Calculated properties

intermediate (INT) along the aqueous-phase pathway for Ti–O bond breaking by F⁻ in the Ti(OH)₃-OTi(OH)₃ cluster model of TiO₂, 4 further explicit waters, etchant at 1 mol/L, a path on which the metal first binds the new group; at this point: with the bond whole and a new group other than water on the metal / B3LYP-D4/C-PCM / Ti-O distance (bond to the leaving group) 1.988 Å / Ti-F distance (new bond) 1.902 Å / angle between the new bond and the bond to the leaving group 153 degrees